First-principles data

[r2SCAN+rVV10] Tl2CdBr4 [Pbam]: Tl-projected ⟨ωph⟩ = 41 cm-1, Cd-projected ⟨ωph⟩ = 90 cm-1, Br-projected ⟨ωph⟩ = 92 cm-1